Simulation summary

Crystal; Space group; System; experiment; Theory; Result
Al2AsCd4N8P; Pm; -; -; HISS; calculated band gap 2.93 eV
zinc-blende GaN; F-43m; +2.4% biaxial strain in the (110) plane; unstrained GaN (zincblende, F-43m): static permittivity = 9.3; r2SCAN+D4; static dielectric constant 10.5